| formula | space group | case | method | remark | result |
|---|---|---|---|---|---|
| Ba2CuAgF12 | C2/m | - | DFT-LDA | - | calculated bandgap energy 0.0 eV |
| Ti4Sb4TeSe3 | C2 | - | DFT (r2SCAN) | - | density ρ 6.628 g/cc; nearest-neighbor distance averaged over all atoms 2.676 Å; lattice parameter a 6.718 Å; cell length b 12.65 Å; unit-cell edge length c 6.720 Å; lattice parameter β (conventional cell) 113.7 deg |
| TiMnGaC | P63mc | - | DFT (r2SCAN) | - | DOS near EF (about ±0.4 eV) 0.567 states/eV per atom; spin polarization around the Fermi energy 16.97 % |
| Cs3RbK2Bi2 | P3m1 | Ba substituting for Rb, 1 in 4 | PET-MAD-S 1.6+D3(BJ) (machine-learned potential) | - | ΔE_sub -0.5 eV |
| TaV3Ga2C2 | P3m1 | - | PET-OMat-S (machine-learned potential) | - | elastic constant C44 141.8 GPa; Voigt-Reuss-Hill Poisson ratio ν_VRH 0.221 |
| Sc5SiSe4 | - | (100) film, about 9 Å thick ({310} on the underlying cubic axes), with Te for the outermost Se | DFT (r2SCAN) | - | DOS near EF (about ±0.2 eV) 0.473 states/eV per atom |
| B4PAs2Sb | Cm | - | EV93 | - | average high-frequency dielectric constant 10.01; orientationally averaged refractive index in the long-wavelength limit 3.163 |
| In2Al9GeAs2Sb10 | Pm | close pair | hybrid DFT (HSE06) | doubtful: it includes the strain energy of another functional's geometry | pair binding energy (negative = bound) 0.034 eV |
| CoSi | Pnma | - | PBEsol+SOC | - | DOS near EF (about ±0.2 eV) 0.570 states/eV per atom; maximum site-projected spin moment 0.196 Bohr magnetons; largest magnitude of the atomic orbital moment μL 0.006 Bohr magnetons |
| CaPt2GaSi (100) surface | P4/nmm | 6.2 Å film | HSE12s | doubtful: it includes the strain energy of another functional's geometry | surface energy 1.0 J/m2 |
| Co3Pt2Cu3 | Pmmm | neutral Pt vacancy (V(Pt)) (next to 4 Co and 8 Cu), 32-atom cell, from the pure elements | GAM | doubtful: it includes the strain energy of another functional's geometry | ΔEf 2.2 eV |
| K2CdSnS4 | C2 | (100) surface, 14.2 Å film | hybrid DFT (HSE06) | - | nearest-neighbor distance averaged over all atoms 2.606 Å; film thickness t from the outermost nuclear positions 13.12 Å; shortest nearest-neighbor distance 2.313 Å |
| Ni4Co8PdPt3 | P3m1 | - | DFT (r2SCAN) | - | net magnetic moment μ 1.2 Bohr magnetons per atom |
| rock-salt BaO | Fm-3m | Zr substituting for Ba, 1 in 16 | hybrid DFT (HSE06) | doubtful | total spin magnetic moment of the cell 0.250 Bohr magnetons; maximum site-projected spin moment 0.005 Bohr magnetons |
| MnGa2O4 (110) surface | C2/m | 14.3 Å film | hybrid DFT (HSE06) | not the ground state | net magnetic moment μ 0.7 Bohr magnetons per atom |
| MgAl2Se4 | P-42m | S substituting for Se, 1 in 16 | r2SCAN+D4 | - | calculated largest eigenvalue gap in the neighborhood of the Fermi level 2.655 eV; calculated occupied-unoccupied gap 2.655 eV |
| LaCu5 | F-43m | neutral Cu vacancy (V(Cu)) (16-fold site), 24-atom cell | DFT-LDA | - | DOS near EF (about ±0.4 eV) 0.460 states/eV per atom |
| Ti2N (10-11) surface | P-31m | 9.7 Å film | hybrid DFT (HSE06) | doubtful: it includes the strain energy of another functional's geometry | surface energy 2.4 J/m2 |
| BiF3 | Pnma | neutral H interstitial, 32-atom cell | SOGGA | - | total spin magnetic moment of the cell 1 Bohr magnetons; maximum site-projected spin moment 0.383 Bohr magnetons |
| SrBi2O4 | C2/m | - | HISS | - | calculated largest eigenvalue gap in the neighborhood of the Fermi level 4.231 eV; calculated occupied-unoccupied gap 4.231 eV |
| Ba2CrO3F | P4/nmm | - | DFT (PBEsol) | - | B0 96 GPa |
| Zr4NiSn | P4/mcc | - | DFT-LDA | - | DOS near EF (about ±0.4 eV) 1.228 states/eV per atom |
| RbKSb2S4 | C2 | neutral S interstitial, 32-atom cell | hybrid DFT (HSE06) | - | calculated largest eigenvalue gap in the neighborhood of the Fermi level 1.892 eV; calculated occupied-unoccupied gap 1.892 eV |
| PbGe4O9 | C2 | neutral O vacancy (site 5 of 5), 28-atom cell | revM11 | - | calculated largest eigenvalue gap in the neighborhood of the Fermi level 8.525 eV; calculated occupied-unoccupied gap 8.525 eV |